DFT results

| Compound | Symmetry | System | Functional | Remark | Result |
|---|---|---|---|---|---|
| Bi2Te3 | P63/mmc | - | r2SCAN with spin-orbit coupling | - | inversion energy by r2SCAN (negative if inverted) -0.70 eV |
| Lu2Th3Sn3B | P63/mcm | spin-orbit: if heavy | the Boltzmann equation for a metal (r2SCAN, scaled by Ziman's formula, with PBEsol's spin-orbit correction) | - | phonon-limited resistivity at 77 K by Ziman's formula in r2SCAN, with any correction for spin-orbit coupling 20.96 μΩ cm |
| Sc₂NbC₂N | P-3m1 | - | r²SCAN | - | formation energy -1.21 eV/atom |
| CaBeGe | P4/nmm | - | r²SCAN | - | volume 18.6 Å³/atom |
| MgGa(CN₂)₂(OH) | Cc | - | r2SCANh | - | formation energy -0.64 eV/atom |
| Sc2O3 | R-3c | (01-12) surface | r²SCAN | - | ionization potential 5.59 eV |
| CuAlAs₄ | P4₁ | (111) facet | r²SCAN | may be polar | surface energy 0.71 J/m2 |
| CaZn₂In₂ | I4/mmm | - | r²SCAN | - | theoretical band gap 0.00 eV |
| Li₂Si | R-3m | - | r2SCAN, from the Fermi surface | - | mean plasma frequency 4.15 eV |
| ZnGaAl2 | R3m | - | G₀W₀@r2SCAN | - | lifetime of electrons at 2 eV by G0W0 14.6 fs; inelastic mean free path of electrons at 2 eV by G0W0 17.5 nm; inelastic mean free path of electrons at 5 eV by G0W0 3.9 nm; lifetime of holes at 2 eV by G0W0 14.3 fs; inelastic mean free path of holes at 2 eV by G0W0 16.3 nm |
| Sc₄AlN₄ | I4/mmm | - | r²SCAN | - | bulk modulus 190 GPa |
| PtSnO₄ | Pnma | temperature: 300 | HSE | - | lattice thermal conductivity along c at 300 K by the Boltzmann equation in HSE06 7.69 W/(m K) |
| As₃Se₂ | R-3m | - | Meep, on r2SCAN | - | wire-grid extinction ratio at 193 nm 8.5 dB; wire-grid transmittance at 193 nm 26 % |
| ZnO | F-43m | - | HSE | or more | least vertical distance from the electrons' band to the next, near its edge, in HSE06 3 eV; least vertical distance from the electrons' band to the next, near its edge, in HSE06, up to 5 eV 5.00 eV |
| NbMoO4 | P-421m | - | r2SCAN+U with independent particles and r2SCAN+U's gap | - | spread of the onset of absorption between polarisations 0.01 eV; electronic permittivity by independent particles 6.64; absorption coefficient at 589 nm 11.07 per μm; limiting solar efficiency of a film 30 nm thick 13.6 % |
| RhSn | Pnma | - | r²SCAN | - | bulk modulus 130 GPa |
| Sc6ZrN7 | I4/mmm | - | r²SCAN | - | theoretical band gap 0.00 eV |
| ScZrN₂ | P6₃/mmc | - | GGA-PBEsol | - | formation energy -1.99 eV/atom |
| Bi₄Au₂O₉ | P-42₁c | (102) facet | r²SCAN | - | surface energy 0.38 J/m2 |
| Ba₂Ca₂Zn₃As₃F₅ | R-3m | - | r²SCAN | - | formation energy -2.47 eV/atom |
| AlGeSe₃ | R-3 | - | r2SCAN+rVV10 | - | magnetic moment 0.00 μB/atom |
| Bi2PdO4 | P4/ncc | - | GGA-PBEsol | - | shear modulus 17 GPa; Young's modulus 47 GPa |
| Cd₂In₄Sn₂AsP₇ | Cm | (010) facet | r2SCAN+rVV10 | - | surface energy 0.80 J/m2 |
| La₂Ti₄O₁₁ | P6₃ | - | r²SCAN | - | shear modulus 74 GPa; Young's modulus 194 GPa |